Calculated properties

Q: What does DFT-r2SCAN give for Cd substituting for Ga (site 1 of 4) in InGa2PSb2 in P3m1 (1 in 12)?
A: The calculated energy separation between the highest filled and lowest empty states is 0.000 eV.

Q: What does HSE06+D3(BJ) give for a neutral vacancy on the sulfur sublattice (site 4 of 4) in Zr$_2$TiS$_4$Se$_2$ in No. 8 (36-atom simulation cell)?
A: The calculated energy separation between the highest filled and lowest empty states is 0.590 eV, the total magnetization of the cell is 2 Bohr magnetons and the max. atomic spin moment m$_s$ is 0.707 Bohr magnetons.

Task: estimate the DFT-PBEsol result for beryllium on a lattice site in silicon (Si) in No. 206 (1/64 substitution).
Answer: calculated energy separation between the highest filled and lowest empty states 0.000 eV

Q: What does DFT-r2SCAN give for Te substituting for As (site 1 of 2) in Ga4As3Bi in C2 (1 in 18)?
A: The calculated energy separation between the highest filled and lowest empty states is 0.000 eV.

Q: What does DD-r2SCANH give for a bromine atom occupying an oxygen lattice site (site 2 of 2) in La$_3$BiO$_6$ in No. 148 (1/24 substitution)?
A: The calculated energy separation between the highest filled and lowest empty states is 2.391 eV, the total magnetization of the cell is 1 Bohr magnetons and the max. atomic spin moment m$_s$ is 0.136 Bohr magnetons.

Task: estimate the r2SCAN+D3(BJ) result for I substituting for Te in ZrOTe in P4/nmm (1 in 8).
Answer: calculated energy separation between the highest filled and lowest empty states 0.000 eV

Task: estimate the DFT-HSE06 result for a neutral indium-on-arsenic antisite defect (site 2 of 2) in InGaPAs in No. 3 (24-atom simulation cell).
Answer: calculated energy separation between the highest filled and lowest empty states 0.000 eV

Q: What does PBEsol+D3 give for a neutral As-on-Al antisite (next to 4 As) in In3Al3P2As4 in C222 (24-atom cell)?
A: The calculated energy separation between the highest filled and lowest empty states is 0.142 eV.

Q: What does r2SCAN+D4 give for a mercury atom occupying an indium lattice site (site 3 of 8) in ordered InP$_{0.375}$As$_{0.625}$ in No. 156 (1/24 substitution) (remark: doubtful: the moment doesn't fit the electron count, so bands are partly filled on this k-mesh)?
A: The calculated energy separation between the highest filled and lowest empty states is 0.000 eV.

Task: estimate the HISS result for a chromium atom occupying a vanadium lattice site in calcium metavanadate (CaV$_2$O$_6$) in No. 12 (Cr doping level: 8.33%).
Answer: calculated energy separation between the highest filled and lowest empty states 4.211 eV, total magnetization of the cell 1 Bohr magnetons and max. atomic spin moment m$_s$ 0.919 Bohr magnetons

Q: What does rVV10 give for a neutral vacancy on the antimony sublattice (site 2 of 4) in Bi$_2$Sb$_4$Se$_4$Te$_5$ in No. 1 (30-atom simulation cell)?
A: The calculated energy separation between the highest filled and lowest empty states is 0.000 eV.

Q: What does DFT (LDA) give for an antimony atom occupying a selenium lattice site in Pb$_2$Cd$_2$S$_3$Se in No. 166 (1/4 substitution)?
A: The calculated energy separation between the highest filled and lowest empty states is 0.000 eV.

Q: What does DFT-r2SCAN give for an aluminum atom occupying a zinc lattice site in CdZnSn$_2$As$_4$ in No. 82 (1/5 substitution)?
A: The calculated energy separation between the highest filled and lowest empty states is 0.000 eV.

Q: What does rVV10 give for a boron atom occupying a tin lattice site in CdI2-type tin diselenide (1/9 substitution)?
A: The calculated energy separation between the highest filled and lowest empty states is 0.000 eV.

Task: estimate the DFT-HSE06 result for Bi substituting for Ca in orthorhombic CaTiO3 in Pnma (25% Bi).
Answer: calculated energy separation between the highest filled and lowest empty states 0.000 eV and max. atomic spin moment m$_s$ 0.266 Bohr magnetons

Q: What does DFT-PBEsol give for a selenium atom occupying an arsenic lattice site (site 6 of 6) in Ga$_8$PAs$_6$Sb in No. 6 (1/12 substitution)?
A: The calculated energy separation between the highest filled and lowest empty states is 0.000 eV.

Task: estimate the LC-ωPBE result for a neutral carbon-on-boron antisite defect in MgB$_2$C$_2$ in No. 58 (60-atom simulation cell).
Answer: calculated energy separation between the highest filled and lowest empty states 4.404 eV and max. atomic spin moment m$_s$ 0.259 Bohr magnetons

Q: What does DFT-HSE06 give for a chlorine atom occupying an oxygen lattice site (site 1 of 3) in Ba$_2$CuSi$_2$O$_7$ in No. 113 (1/28 substitution)?
A: The calculated energy separation between the highest filled and lowest empty states is 0.084 eV, the total magnetization of the cell is 3 Bohr magnetons and the max. atomic spin moment m$_s$ is 0.772 Bohr magnetons.

Q: What does DFT-PBEsol give for a zinc atom occupying an arsenic lattice site (3-fold site) in Cd$_2$GeAs$_4$ in No. 62 (1/16 substitution)?
A: The calculated energy separation between the highest filled and lowest empty states is 0.000 eV.

Q: What does DFT-HSE06 give for the neutral gallium self-interstitial in InGaB$_2$P$_4$ in No. 38 (32-atom simulation cell)?
A: The calculated energy separation between the highest filled and lowest empty states is 0.000 eV.

Task: estimate the M06-SX result for a gold atom occupying a mercury lattice site in Mg$_3$Cd$_2$HgS$_6$ in No. 156 (1/4 substitution).
Answer: calculated energy separation between the highest filled and lowest empty states 0.000 eV

Q: What does DFT-PBEsol give for Sb substituting for As (next to 4 Al) in Al2BP2As in P3m1 (1 in 8)?
A: The calculated energy separation between the highest filled and lowest empty states is 0.017 eV.

Task: estimate the DD-RSH-CAM result for a chromium atom occupying a vanadium lattice site in Li$_3$VOF$_5$ in No. 1 (1/4 substitution).
Answer: calculated energy separation between the highest filled and lowest empty states 7.901 eV, total magnetization of the cell 5 Bohr magnetons and max. atomic spin moment m$_s$ 2.319 Bohr magnetons

Task: estimate the RS-DDH result for a cadmium atom occupying a molybdenum lattice site in molybdenum trioxide-II in No. 11 (1/8 substitution).
Answer: calculated energy separation between the highest filled and lowest empty states 2.240 eV, total magnetization of the cell 4 Bohr magnetons and max. atomic spin moment m$_s$ 1.688 Bohr magnetons